WMoO6 (space group Amm2), +3% uniaxial strain along [010], other dimensions held | LDA (remark: doubtful) | hole mass (harmonic mean over directions) 1.633 m_e
NaSbBr4, sheet, on the lattice of AgSbBr4 | PW91 (remark: doubtful) | hole mass (harmonic mean over directions) 2.032 m_e
K2TaNbO6 (space group P4mm) | PBE (remark: doubtful) | hole mass (harmonic mean over directions) 1.545 m_e
ZnSiN2 (space group P3m1) | LDA | hole mass (harmonic mean over directions) 0.792 m_e
PbFCl-type SrFBr, -3% uniaxial deformation along [110], cell otherwise fixed | PBEsol (remark: doubtful) | hole mass (harmonic mean over directions) 1.116 m_e
rhombohedral BiFeO3 (space group R3c), at 15 GPa | PBE | hole mass (harmonic mean over directions) 2.986 m_e | largest spin moment on one atom 3.560 μB [experiment: BiFeO3 (R3c) at ambient pressure: ordered moment 3.8 μB (for Fe, approximate)]
NaAgGeS3 (space group P2_1) | r²SCAN | hole mass (harmonic mean over directions) 1.269 m_e
SnWO5 (space group Pmn2_1) | r²SCAN | hole mass (harmonic mean over directions) 2.451 m_e